Computed values

[WC] KBiS2 (R-3m), (11-20) surface, 6.2 Å film: VBM depth below vacuum = 4.22 eV
[optB88-vdW] Sc₂TaNbO₈ (P2), neutral point defect V_O (site 3 of 4), 24-atom simulation cell, with respect to the elemental phases (remark: doubtful: it includes the strain energy of another functional's geometry): defect formation energy = 7.17 eV
[GGA-PBEsol] CuPt-ordered InAlP₂(11-20) slab (R3m), 8.0 Å slab: mean nearest-neighbor separation = 2.389 Å, geometric slab thickness excluding atomic radii = 6.755 Å, minimum atomic pair distance r_min = 2.336 Å
[rev-vdW-DF2] TiPtSe₃Te (Pm): volume per atom = 22.5 Å^3/atom
[RPBE] AgAuO (Cmme), neutral O vacancy, 24-atom cell, from the pure elements (remark: doubtful: it includes the strain energy of another functional's geometry): defect formation energy = -0.68 eV
[HSE06@PBE] Se₅S (C2): theoretical largest spacing between adjacent energy levels near the Fermi level = 1.326 eV, theoretical energy gap between occupied and unoccupied states = 1.326 eV
[SevenNet-l3i5 (machine-learned potential)] LiSn (P2/m): enthalpy of formation = -0.33 eV/atom [measured: LiSn (ζ): formation enthalpy = -70.2 kJ/mol]
[PET-OMAD-S (machine-learned potential)] In₄GaAlP₆ (Cm): volume per atom = 23.6 Å^3/atom
[GGA-PBE] Pd₂GeSi(010) slab (Pmc2₁), 12.6 Å slab: WF = 4.33 eV
[PET-OMat-S+D3(BJ) (machine-learned potential)] silicon disulfide (SiS₂) (Pa-3), (001) surface plane, 11.4 Å slab (remark: doubtful: the cells may differ in a second way, such as a distortion that only some of them made, so their differences needn't come from the stated change): γ_surf = -0.76 J/m^2
[GGA-PBEsol] BPC2 (P2221), (110) surface, 8.6 Å film: theoretical band gap Eg = 0.33 eV
[GGA-PBEsol] HfSiC2 (R3m), (11-20) surface, 9.8 Å film: mean nearest-neighbor separation = 1.931 Å, geometric slab thickness excluding atomic radii = 8.586 Å, minimum atomic pair distance r_min = 1.816 Å